Simulation summary

Formula; Space group; Functional; Theoretical direct band gap [eV]
Ge1 Mg2 O2 Se2; #8; HSE06@PBE; 1.675